Calculated properties

When Zr4AuSnC2 (P-6m2) is calculated with DFT-r2SCAN (remark: doubtful: the average over energy may be far from the value at the Fermi level itself, and can even change the other way), the average DOS within approximately ±0.2 eV of the Fermi level is 0.597 states/eV per atom.